First-principles data

HSE06 gives the complex formed by titanium substituting for hafnium and the oxygen self-interstitial in hafnium dioxide (space group Pca21, orthorhombic) (charge +1, spin 1/2, about C1 symmetry, nucleus: Ti with 8 O at 1.91 to 2.70 Å, part of the defect, 2.16 Å from the atom with the most spin) (remark: this charge is never the stable one; the electron may be partly the host's own) a Voronoi atomic spin population ρ of -0.013 electrons, a s contribution to the site's PAW-sphere spin magnetisation of -0.001 electrons, a p-projected spin magnetization within the atom's PAW sphere of -0.002 electrons and a d-orbital spin population in the atom's PAW sphere of -0.012 electrons. r2SCAN on HSE06 geometries gives Ni on Sn's site in rutile SnO2 (space group P42/mnm) (charge +1, spin 1/2, about C2v symmetry, nucleus: Sn with 6 O at 2.05 to 2.11 Å, 4.13 Å from the atom with the most spin, mean of 4 alike) a Voronoi atomic spin population ρ of -0.001 electrons. DD-PBE0 on HSE06 geometries gives the complex formed by chlorine substituting for carbon and nitrogen substituting for carbon in 4H-carborundum (4H polytype, charge +1, spin 1/2, on the hexagonal site of C and the hexagonal site of C, about C1 symmetry, nucleus: Si with 3 C at 1.83 Å, 1 Cl at 2.43 Å and 2 Si at 2.64 Å, with the most spin) a Voronoi atomic spin population ρ of 0.293 electrons. r2SCAN on HSE06 geometries gives ruthenium substituting for gallium in wurtzite gallium(III) nitride (space group P63mc, hexagonal) (charge +2, spin 1/2, about Cs symmetry, nucleus: Ru with 4 N at 1.88 to 1.93 Å, part of the defect and with the most spin) a Voronoi atomic spin population ρ of 0.604 electrons. HSE06 predicts that Pt on Si's site next to Se on Si's site in diamond cubic Si (space group Fd-3m) (charge +1, spin 1/2, about C1 symmetry, nucleus: Se with 3 Si at 2.43 Å and 1 Pt at 2.52 Å, part of the defect, 2.52 Å from the atom with the most spin) (remark: sensitive to the k-mesh) has a Voronoi atomic spin population ρ of 0.017 electrons, a s contribution to the site's PAW-sphere spin magnetisation of -0.001 electrons, a p-projected spin magnetization within the atom's PAW sphere of -0.006 electrons and a d-orbital spin population in the atom's PAW sphere of 0.005 electrons. HSE06 gives Cr on Ti's site in anatase TiO2 (space group I41/amd) (charge 0, spin 1, about C2v symmetry, nucleus: Ti with 6 O at 1.86 to 2.04 Å, 3.02 Å from the atom with the most spin, mean of 2 alike) a Voronoi atomic spin population ρ of 0.009 electrons, a s contribution to the site's PAW-sphere spin magnetisation of 0.002 electrons, a p-projected spin magnetization within the atom's PAW sphere of 0.002 electrons and a d-orbital spin population in the atom's PAW sphere of 0.008 electrons. PBEsol on HSE06 geometries predicts that the antimony–vacancy pair (E center) in germanium-I (at the measured lattice, charge 0, spin 1/2, about Cs symmetry, nucleus: Ge with 4 Ge at 2.45 to 2.47 Å, 2.47 Å from the atom with the most spin) (remark: another electronic state than HSE06's) has a Voronoi atomic spin population ρ of 0.006 electrons. r2SCAN on HSE06 geometries predicts that F on O's site next to Ti on Zr's site in monoclinic ZrO2 (space group P21/c) (charge -1, spin 1, on the O site with 3 Zr at a mean 2.09 Å, about C1 symmetry, nucleus: Zr with 7 O at 2.09 to 2.27 Å, 3.28 Å from the atom with the most spin) has a Voronoi atomic spin population ρ of 0.044 electrons. DD-PBE0 on HSE06 geometries gives Zr on Al's site next to a vacancy of Al in wurtzite AlN (space group P63mc) (charge +1, spin 3/2, about Cs symmetry, nucleus: Al with 4 N at 1.87 to 1.88 Å, 1.87 Å from the atom with the most spin, mean of 2 alike) (remark: the ground state is unsure) a Voronoi atomic spin population ρ of 0.001 electrons. r2SCAN on HSE06 geometries predicts that the complex formed by phosphorus substituting for silicon and a vacant silicon site in hafnon (hafnium orthosilicate) (charge 0, spin 1/2, about C1 symmetry, nucleus: Hf with 8 O at 1.94 to 2.39 Å, 4.29 Å from the atom with the most spin) has a Voronoi atomic spin population ρ of 0.003 electrons. DD-PBE0 on HSE06 geometries gives palladium substituting for silicon in β-trisilicon tetranitride (space group P63/m, hexagonal) (charge -1, spin 3/2, about Cs symmetry, nucleus: Si with 4 N at 1.68 to 1.74 Å, 3.09 Å from the atom with the most spin) (remark: the ground state is unsure) a Voronoi atomic spin population ρ of 0.014 electrons. HSE06 predicts that osmium substituting for aluminum in sapphire (aluminium oxide) (charge +2, spin 3/2, about C3 symmetry, nucleus: Al with 6 O at 1.84 to 1.98 Å, 3.52 Å from the atom with the most spin, mean of 3 alike) has a Voronoi atomic spin population ρ of 0.003 electrons, a s contribution to the site's PAW-sphere spin magnetisation of 0.001 electrons, a p-projected spin magnetization within the atom's PAW sphere of 0.001 electrons and a d-orbital spin population in the atom's PAW sphere of 0.001 electrons. PBEsol on HSE06 geometries predicts that cadmium substituting for silicon in alpha-quartz silicon dioxide (space group P3221, trigonal) (charge -1, spin 1/2, about C1 symmetry, nucleus: Cd with 4 O at 2.03 to 2.40 Å, part of the defect, 2.4 Å from the atom with the most spin) has a Voronoi atomic spin population ρ of 0.008 electrons. PBEsol on HSE06 geometries predicts that the complex formed by fluorine substituting for oxygen and tantalum substituting for hafnium in hafnium zirconate (space group Pc, monoclinic) (polar orthorhombic phase, Hf and Zr in alternate (001) planes, charge -1, spin 1/2, on the O site with 2 Hf and 2 Zr at a mean 2.19 Å, about C1 symmetry, nucleus: Zr with 7 O at 2.04 to 2.31 Å, 3.17 Å from the atom with the most spin) (remark: this charge is never the stable one) has a Voronoi atomic spin population ρ of 0.117 electrons. r2SCAN on HSE06 geometries gives the complex formed by nitrogen substituting for oxygen and nitrogen substituting for oxygen in cubic yttrium(III) oxide (charge +2, spin 1, about C2 symmetry, nucleus: Y with 4 O at 2.18 to 2.21 Å and 2 N at 2.36 Å, 2.36 Å from the atom with the most spin) a Voronoi atomic spin population ρ of 0.068 electrons. PBEsol on HSE06 geometries predicts that antimony substituting for gallium in zinc-blende gallium(III) phosphide (space group F-43m, cubic) (charge -1, spin 1/2, about C3v symmetry, nucleus: P with 4 Ga at 2.36 to 2.37 Å, 6.65 Å from the atom with the most spin, mean of 3 alike) has a Voronoi atomic spin population ρ of 0.010 electrons. r2SCAN on HSE06 geometries gives Mg on Ga's site next to N on O's site in beta-Ga2O3 (space group C2/m) (charge +3, spin 1/2, on the O site with 3 Ga at a mean 1.91 Å and the Ga site with 6 O at a mean 2.00 Å, about C1 symmetry, nucleus: Mg with 5 O at 1.93 to 2.17 Å, part of the defect, 2.62 Å from the atom with the most spin) a Voronoi atomic spin population ρ of 0.006 electrons. r2SCAN on HSE06 geometries predicts that Al on Si's site next to B on Si's site in Si2N2O (space group Cmc21) (charge 0, spin 1, about C1 symmetry, nucleus: Si with 1 O at 1.62 Å and 3 N at 1.70 to 1.77 Å, 1.77 Å from the atom with the most spin) has a Voronoi atomic spin population ρ of -0.001 electrons. DD-PBE0 on HSE06 geometries predicts that mercury substituting for silicon in zinc-blende SiGe (an ordered alloy, charge +1, spin 3/2, about Td symmetry, nucleus: Si with 4 Ge at 2.40 Å, 6.8 Å from the atom with the most spin, mean of 12 alike, the lower in isotropic coupling's size of 2 such) (remark: the ground state is unsure; probably depends on the cell's size; sensitive to the k-mesh) has a Voronoi atomic spin population ρ of 0.004 electrons. DD-PBE0 on HSE06 geometries predicts that the complex formed by silicon substituting for arsenic and a vacant arsenic site in zinc-blende gallium(III) arsenide (charge -1, spin 1/2, about C1 symmetry, nucleus: Ga with 3 As at 2.50 to 2.62 Å and 1 Ga at 2.90 Å, 3.58 Å from the atom with the most spin) (remark: this charge is never the stable one) has a Voronoi atomic spin population ρ of 0.043 electrons. HSE06 gives the complex formed by hafnium substituting for germanium and a vacant germanium site in α-quartz germanium oxide (space group P3121, trigonal) (charge -1, spin 1/2, about C1 symmetry, nucleus: Hf with 6 O at 1.97 to 2.57 Å, part of the defect, 2.57 Å from the atom with the most spin) a Voronoi atomic spin population ρ of -0.003 electrons and a d-orbital spin population in the atom's PAW sphere of -0.002 electrons.